Computed values

Crystal & Symmetry & Case & Method & Remark & Result \\
\hline
Ni7Al3 & C2/m & Al_Ni⁰ defect (site 2 of 4), 30-atom cell, Ni-rich growth conditions & TM & doubtful: it includes the strain energy of another functional's geometry & formation energy 1.56 eV \\
RbH4VO2F4 & C2/c & - & r2SCAN & - & cell length a 11.96 Å; b 6.283 Å; lattice parameter c 9.123 Å \\
Co5Pd3 & R3m & Cu_Co defect (site 3 of 5), dopant: Cu, 20% & PBEsol+DMFT & - & largest screened d-shell local moment in the paramagnetic phase 1.780 μB; largest unscreened (instantaneous) d-shell local moment 1.941 μB \\
CsRbNiCl5 & Imm2 & - & PBEsol+DMFT & - & largest screened d-shell local moment in the paramagnetic phase 1.031 μB; largest unscreened (instantaneous) d-shell local moment 1.385 μB \\
Ga2TeSe & Pnma & sheet, 2 layers & rVV10 & - & directionally averaged hole effective mass (harmonic mean) 1.396 m_e \\
hexagonal YInO3 & P63cm & Ru_In defect, 1-in-6 replacement & SevenNet-0 (machine-learned potential) & - & substitution energy E_sub 2.93 eV \\
InGaAl2P4 & P-4m2 & neutral Al vacancy (site 1 of 3), 32-atom cell, from the pure elements & HSE06 & doubtful: it includes the strain energy of another functional's geometry & formation energy 5.86 eV \\
Mg2SeTe & I-42d & (110) surface, 4.4 Å film & HSE06 & - & ionization potential (IP) 6.70 eV \\
SrZn2As2 & - & (100) surface slab, thickness ≈ 8 Å, indices referred to the ordered cell, Sb substituted for the outermost As & PBEsol & - & D(E) averaged from about 0.2 eV below to about 0.2 eV above EF 0.355 states/eV per atom \\
La2Pt3AgGe4 & P-4m2 & Ge_Pt⁰ defect (5-fold site), supercell of 30 atoms & r2SCAN+SOC & - & D(E) averaged from about 0.4 eV below to about 0.4 eV above EF 0.400 states/eV per atom \\
GaGeSe & R-3m & free-standing 2D crystal, number of layers: 2 & r2SCAN+D3(BJ) & - & ionization potential (IP) 5.15 eV \\
Ba3In2Ge4 (110) & C2/m & 8.4 Å thick & r2SCAN & - & CBM depth below vacuum 2.61 eV \\
Sn2PbGeSeTe3 & Pm & - & PBEsol & - & mean atomic volume 29.6 Å³ per atom \\
Ga2AlAs3 & R3 & Si_Al defect (site 1 of 2), 1-in-8 replacement & r2SCAN & - & cell length a 6.935 Å; lattice parameter c 19.75 Å; average distance from the dopant site to its 4 nearest neighbors 2.402 Å; volume change per atom 0.239 % \\
Cr8Co & I4/mmm & - & PBEsol & - & D(E) averaged from about 0.4 eV below to about 0.4 eV above EF 1.042 states/eV per atom; spin polarization near the Fermi level 7.44 %; max. atomic spin moment ms 1.279 μB \\
RuNiSi & P3m1 & Mn substituting for Ni (next to 3 Ni, 6 Ru and 5 Si), 1 in 12 & r2SCAN & - & cell length a 4.025 Å; lattice parameter c 5.081 Å; average distance from the dopant site to its 14 nearest neighbors 2.678 Å; volume change per atom 0.702 % \\